Computed values

- N-transfer step from adsorbed NH2N to the Ir(100) surface, NH2N* → NH2* + N*: rev-vdW-DF2 (remark: not checked against measurements) ΔE_rxn (species adsorbed separately) -1.18 eV
- interstitial H in a non-crystalline In-Sn-Zn mixed oxide (In:Sn:Zn = 4:1:1 by moles of metal): DD-PBE0 (remark: a learned potential made the glass; not checked against measurements; some of its traps are shallow in r2SCAN, and may ionise in a larger cell) standard deviation across samples of the thermodynamic (+1/-1) transition level, each charge state at its most stable site 0.10 eV
- amorphous In-Ga oxide (In:Ga = 1:5), O atom (neighbours Ga at 1.80 Å (which has 4 O), Ga at 1.92 Å (5 O), In at 2.10 Å (5 O); 2.4 Å from the defect) at an O vacancy holding one H (charge -1; as H on metal; the missing O was bonded to 1 In and 2 Ga; nearest metals Ga at 1.6 Å, In at 1.7 Å, Ga at 2.2 Å, Ga at 3.3 Å and In at 3.4 Å): HSE06 on r²SCAN geometries (remark: such values missed their lab check; a learned potential made the glass; metals trap two of the electrons, and in HSE06 such forms are almost never as stable as charge +1; includes a lasting rearrangement of the glass) C_Q(¹⁷O) 5.33 MHz, quadrupolar asymmetry 0.84
- the reaction (CH3)2NNH2* → CH3N(CH2)NH2* + H* on Ru(0001) precovered with 4.9 C2H5 per nm², 1.02 nm² cell: rev-vdW-DF2 (remark: this method missed its lab check on clean surfaces' barriers; the layer has a lower arrangement that the search missed; the search may have missed a lower arrangement of the layer; any barrier to entering the layer is left out) ETS − E(gas-phase reactant) -0.10 eV
- single Nb atom adsorbed on Ta(100): r²SCAN+rVV10 (remark: this method missed its lab check on barriers) ΔE_hop, easy direction 0.693 eV
- glassy In2O3, In atom (bonded to 6 O; 3.14 Å from the defect) at interstitial H (charge +1; as a hydroxyl; nearest metals In at 2.5 Å, In at 2.6 Å, In at 2.7 Å, In at 2.8 Å and In at 3.0 Å): HSE06 on r²SCAN geometries (remark: such values missed their lab check, which had only other elements; a learned potential made the glass) ¹¹⁵In quadrupolar coupling constant C_Q 200 MHz
- glassy Ga2O3, O atom (bonded to 3 Ga; 2.55 Å from the defect) at interstitial H (charge +1; as a hydroxyl; nearest metals Ga at 2.4 Å, Ga at 2.7 Å, Ga at 3.1 Å, Ga at 3.3 Å and Ga at 3.3 Å): HSE06 on r²SCAN geometries (remark: such values missed their lab check; a learned potential made the glass) C_Q(¹⁷O) 3.90 MHz
- HfF4(100), ligand transfer F* + Sn(CH3)4 → CH3* + SnF(CH3)3, which hands CH3 to a top Hf atom (originally bonded to 6 F), 1.52 nm² cell: HSE06-D3(BJ)//r²SCAN+rVV10 (remark: r2SCAN+rVV10 missed its lab check on barriers) forward activation barrier starting from the adsorbed reactant 0.59 eV, apparent activation barrier relative to the separated reactants 0.07 eV, reverse activation barrier relative to the adsorbed products 0.65 eV
- short-circuited stack of SrO-terminated SrRuO3(001) bottom electrode, tetragonal P4mm BaTiO3 (001) film and Au(001) top electrode, 17 cation planes thick, ending in TiO2, cubic perovskite SrRuO3 and fcc Au strained to fit the film, abrupt single-domain model, polarized away from the top interface, reached by spontaneous reversal from the opposite polarity, at the interface that the polarization points away from: r²SCAN+rVV10 (remark: not checked against measurements) out-of-plane separation Δz between the film's outermost cations and the electrode's terminating plane 2.53 Å, vertical buckling in the electrode's terminating layer at the interface 0.00 Å, Bader charge per unit area of the electrode half nearer the interface 0.69 e/nm², mean Bader charge q_Bader of the film's outermost O -1.20 e, maximum O–cation rumpling at the film's termination (positive for O outward) 0.13 Å
- baddeleyite (ZrO2), Cl_O-Sc_Zr associate, charge -1, spin 1/2, on the O site with 3 Zr at a mean 2.09 Å, about C1 symmetry, nucleus: Zr with 7 O at 2.03 to 2.30 Å, 4.0 Å from the atom with the most spin: DFT-HSE06 (remark: hardly checked against measurements for such a metal; much of the isotropic part may be the PAW potential's error; the isotropic part is numerically unsure by about 3 MHz; the orbital term is left out, and may be large; the isotropic part lacks core polarization) A(⁹¹Zr) principal value (smallest in magnitude) 4.04 MHz, intermediate-magnitude principal value of the ⁹¹Zr hyperfine tensor 4.25 MHz, zirconium-91 principal hyperfine coupling (largest in magnitude) 6.49 MHz
- clean RuAl(110) surface, ordered monolayer of the thiol C18H38S (R-SH → RS* + ½ H2, R = octadecyl), 3.19 molecules/nm², 2 per cell: rev-vdW-DF2 (remark: this kind of calculation missed its lab check; r2SCAN+rVV10's magnetism here may be an artefact) film thickness from the topmost atom of the uncoated substrate to the topmost atom of the monolayer, ignoring hydrogen 15.2 Å
- ferroelectric Pca2_1 ZrO2(001) film sandwiched between Mo(110) electrodes under short-circuit conditions, 8 cation planes thick, bcc Mo strained to fit the film, abrupt single-domain model, polarization counted from cubic fluorite, with 1/2 N added for each outermost cation at its top interface, polarized toward the top interface: RPBE on r²SCAN+rVV10 geometries (remark: not checked against measurements) out-of-plane E-field in the film (negative if depolarizing) -2.6 MV/cm
- diamond (C), As_C-Be_C associate, lowest-energy structure taken separately for each charge: DFT-r2SCAN relaxation volume for q = -1, EF at the VBM 14.1 Å³, V_rel (q = -1, EF = CBM) 13.3 Å³, change in formation energy per unit tensile biaxial strain in the (001) plane for charge state -1 with the Fermi level at the valence band maximum -709 meV/%, strain sensitivity of the defect formation energy under [110] uniaxial tensile stress, signed minimum over orientations (q = -1, Fermi level at VBM) -370 meV/%, maximum strain derivative of the defect formation energy over orientations, uniaxial tension along [110], charge state -1, Fermi level at the VBM -330 meV/%
- W at the Cu(111)/3C-SiC(111) coincidence interface with Si-terminated SiC, 1 solute per 0.72 nm², 13:9 surface unit cell match, twist angle 13.9°, SiC strain -1.4% and -1.4%: RPBE (remark: the same calculation in r2SCAN missed its lab check; an idealized interface, with no sites tried inside the SiC; the conductor would break within itself first; includes a transfer of charge that parted faces wouldn't have) free-surface minus interface segregation energy per solute atom (Rice-Wang, negative = embrittling), with the solute on the SiC fracture surface 1.23 eV
- AlSb (F-43m) with Ge on 1.56% of the Sb sites (2.7×10²⁰ cm⁻³), periodic array of neutral dopants, at the undoped r2SCAN+rVV10 lattice: DFT-r2SCAN (remark: not checked against measurements) (E_VBM − EF)_SOC − (E_VBM − EF)_noSOC for the rigid-band pristine host with the same number of holes 0.101 eV
- Al (Fm-3m), Na diffusing by the vacancy mechanism, on the Al sublattice, in a pair with one Al vacancy: optB86b-vdW on r²SCAN geometries (remark: the same calculation in r2SCAN missed its lab check on differences between solutes) diffusion activation energy at the equilibrium vacancy concentration 1.01 eV, activation energy for diffusion with a frozen-in vacancy concentration 0.48 eV